formula	system	functional	remark	forward barrier on the proposed reaction coordinate, measured from the reactants adsorbed apart from each other [eV]
RhCl(CO)2* + Al* → Rh(CO)2* + AlCl* on Rh(111) (11.9 Al/nm² precoverage)	lateral cell area: 1.01 nm²	rev-vdW-DF2	this method missed its lab check on clean surfaces' barriers; a bond is so stretched that an adsorbate may be little more than its pieces; an adsorbed state may be short-lived; it may split as it lands; the surface itself rearranges; the layer rearranges into a higher form than its reference, and a lower one may exist; the search may have missed a lower arrangement of the layer; the barrier may be too low, as DFT didn't follow the whole path; no saddle, as the path falls straight to the products	0.09
the reaction Al(C2H5)3Cl* + RuCl3* → Al(C2H5)2Cl* + Ru(C2H5)Cl3* on Al/Ru-terminated RuAl(110)	-	optB88-vdW//rev-vdW-DF2	the same calculation in rev-vdW-DF2 missed its lab check; a bond is so stretched that an adsorbate may be little more than its pieces; the barrier may be far too high, as the path may not begin at the reactant's lowest pose; no saddle, as the path falls straight to the products	0.17
MoO2I2* + Si* → MoO2I* + SiI* on Mo(111)	-	RPBE//rev-vdW-DF2	a bond is so stretched that an adsorbate may be little more than its pieces; no saddle, and the path may rise further; a reactant or product has no intact minimum	1.06
the reaction Ta(NH2)I4* + H* → Ta(NH2)I3* + HI* on N-terminated ε-TaN(10-11)	-	optB88-vdW//rev-vdW-DF2	the same calculation in rev-vdW-DF2 missed its lab check; the barrier may be far too high, as the path may not begin at the reactant's lowest pose; no saddle, and the path may rise further	2.27
the reaction Ir(CH2CHCH2)(CO)3* + O* → Ir(CO)3* + CH2CH(CH2)O* on Ir(100)	-	optB88-vdW//rev-vdW-DF2	the same calculation in rev-vdW-DF2 missed its lab check; no saddle was found on the path	2.41